DFT results

[MACE-MPA-0 (machine-learned potential)] AcOH [R3̄m]: shear modulus (Hill average) = 26.94 GPa, Young's modulus (Hill average) = 70.04 GPa, elastic constant C11 = 113.2 GPa, elastic constant C12 = 57.60 GPa, elastic constant C13 = 33.19 GPa, elastic constant C33 = 73.10 GPa
[HSE06] Sr₃Pd₃Ga₂Sn [Imm2]: density of states within about 0.4 eV of the Fermi level = 0.387 states/eV per atom
[TASK] Sb₄SSe₃Te₂ [R3m], -1% (0001) biaxial strain: mean electron mass = 0.22 electron masses
[r²SCAN] Mg3ZnV2O8 [R-3m], -2.4% uniaxial strain along [0001]: largest spin moment on one atom = 1.031 μB, energy relative to the unstrained cell = 4.543 meV/atom, uniaxial stress, positive in tension = -5.582 GPa